When petalite (LiAlSi4O10) is calculated with r²SCAN, the bulk over shear modulus is 1.20, the longitudinal sound speed is 6.87 km/s, the transverse sound speed is 4.31 km/s, the mean sound speed is 4.75 km/s, the Debye temperature is 596 K and the minimum lattice thermal conductivity is 1.5 W/(m K).
We ran r2SCAN+U shifted to the HSE06 gap on La2CrSbO7 (Imma) and found that its refractive index at long wavelengths is 2.02, its electronic permittivity is 4.08, its refractive index at 589 nm is 2.06, its birefringence at long wavelengths is 0.038, its birefringence at 589 nm is 0.044 and its Abbe number is 36.
When Na2CrHf2S6 (C2/m) is calculated with r²SCAN, the mean Bader basin volume (Na) is 9.3 Å³, the mean Bader basin volume (Cr) is 11.3 Å³, the mean Bader basin volume (Hf) is 12.1 Å³ and the mean Bader basin volume (S) is 29.9 Å³.
We ran r²SCAN on Na2TlIrF8 (Cmmm) and found that its hole mass (along a) is 26 m_e.
We ran r²SCAN on PdPtZn2 (Fm-3m) and found that its nearest neighbours (Pd–Zn) is 2.63 Å and its nearest neighbours (Pt–Zn) is 2.63 Å.
When Li2CoF5 (C2/c) is calculated with HSE06, the sizes of the largest moments within atomic spheres (Co) is 3.17 μB and the sizes of the largest moments within atomic spheres (F) is 0.14 μB.
When SrLaZn (I4mm) is calculated with r²SCAN, the mean Bader basin volume (Sr) is 26.2 Å³, the mean Bader basin volume (La) is 40.7 Å³ and the mean Bader basin volume (Zn) is 35.9 Å³.
When Ta2Pd (P4/nmm) is calculated with r²SCAN, the volume is 17 Å³/atom.
When LiMg3Rh2 (P-3m1) is calculated with r²SCAN, the states at the Fermi level is 0.32 per eV per atom.
When BiAl2Se4 (P4/nnc) is calculated with r2SCAN shifted to the HSE06 gap with spin–orbit coupling, the refractive index at 589 nm (across c) is 3.45 and the refractive index at 589 nm (along c) is 3.24.
We ran r²SCAN on Mg3MnN4 (Pmn21) and found that its plasma frequency is 0.81 eV, its rms Fermi velocity is 0.87 ×10⁵ m/s, its resistivity times mean free path is 74.1 ×10⁻¹⁶ Ω m², its lowest plasma frequency is 0.70 eV, its highest plasma frequency is 0.90 eV and its resistivity times mean free path along best axis is 59.0 ×10⁻¹⁶ Ω m².
When LaAg9Zn3 (C2/m) is calculated with r²SCAN, the permittivity at 633 nm (ε1) is -15 and the permittivity at 633 nm (ε2) is 11.